When the francium rubidium sulfide FrRbS₂ (Imm2) is calculated with r²SCAN+rVV10, the electron density of states mass is 0.96 m_e, the effective density of conduction states at 300 K is 2.4e+19 per cm³, the distance to the next conduction band is 1.44 eV, the hole mass is 1.9 m_e, the hole density of states mass is 2.0 m_e and the effective density of valence states at 300 K is 7.2e+19 per cm³.